DFT results

formula & symmetry & system & expt. & functional & remark & result \\
\hline
Sc$_2$Ti$_3$Ir & R-3m & - & - & HSE06 & - & elastic constant C13 90.60 GPa; elastic constant C33 205.9 GPa; elastic constant C44 59.17 GPa; largest spin moment on one atom 0.878 μB; Poisson's ratio (Hill average) 0.330; longitudinal speed of sound in a polycrystal 5.318 km/s \\
PtCoSi & P4/nmm & - & - & r2SCAN-L & - & volume 12.8 Å³/atom \\
CsKScInCl6 & R3 & - & - & HSE06 & - & calculated band gap 3.85 eV \\
2H-gallium monophosphide & - & - & GaP (F-43m): transverse speed of sound 3.75 km/s, Debye temperature 446 K (300 K) & PET-OMAD-S (machine-learned potential) & - & transverse speed of sound in a polycrystal 3.268 km/s; elastic Debye temperature 397.6 K \\
AlPS3Se & P1 & - & - & DSH & - & calculated band gap 3.69 eV \\
AgSnGaF$_6$ & P312 & at 15 GPa & - & HSE06+BSE & - & binding energy of the lowest direct exciton 0.837 eV; energy of the lowest bright exciton 2.788 eV; refractive index at 589 nm with excitons 2.075 \\
Cu3SbS4 & P-43m & - & - & optPBE-vdW & - & density of states within about 0.4 eV of the Fermi level 0.462 states/eV per atom \\
Ba$_2$IrZnN & P4/mmm & - & - & HISS & - & lowest optical phonon at the zone centre (negative if imaginary) 33.09 cm⁻¹ \\
LiHSe & Cc & +0.8% uniaxial strain along [001] & - & HSE06 & without LO-TO splitting & top optical phonon 2388 cm-1 \\
InAlPAs & Pmm2 & -3.6% biaxial strain in the (010) plane & - & MACE-MPA-0+D3(BJ) (machine-learned potential) & - & energy relative to the unstrained cell 28.94 meV/atom; mean in-plane stress, positive in tension -5.336 GPa \\
silver metasilicate (Ag$_2$SiO$_3$) & P2$_1$/c & - & - & HSEsol+SOC & - & calculated band gap 1.73 eV \\
Ti7TaC4 & R3m & - & - & PBEsol & - & density of states within about 0.4 eV of the Fermi level 0.568 states/eV per atom; shear modulus (Hill average) 71.93 GPa; Young's modulus (Hill average) 186.3 GPa; elastic constant C11 280.3 GPa; elastic constant C12 100.9 GPa; elastic constant C13 72.62 GPa \\